Simulation summary

θ-TaN(0001), with a full layer of NH in the places of the next N, Ta atom (in Cl3Ta; bonded to 3 Cl, and to 3 N of the surface) of the adsorbed product of the step N-TaCl4* + H → N-TaCl3* + HCl (earlier: TaCl5 binds at N-H and loses Cl as HCl), coverage = 1.12/nm2; RPBE ΔSCF on r2SCAN+rVV10 geometries (remark: its lab check passed, but had no case like this; an idealized termination; the program warned about the relaxation's electronic state; the slab is probably too thin, so it may be 0.4 eV off; the product may have lower forms; less sure for a transition metal in a compound); XPS chemical shift of Ta 4f7/2 from the substrate component: 0.81 eV
hydroxylated (-111) face of monoclinic-phase HfO2 bearing 2.3 terminal and 2.3 bridging OH groups per square nanometer, Ta atom (in C12H29N3Ta; bonded to 3 N, and to 2 O of the surface) of the adsorbed product of the step O-H* + Ta(NtBu)(NEt2)3 → O-Ta(NtBu)(NEt2)2* + HNEt2, coverage = 0.76/nm2; HSE06 ΔSCF on r2SCAN+rVV10 geometries (remark: not checked against measurements; the product may have lower forms; less sure for a transition metal in a compound); core-level Ta 4f7/2 binding-energy shift (relative to Ta bonded to 4 N in gaseous Ta(NtBu)(NEt2)3): 1.29 eV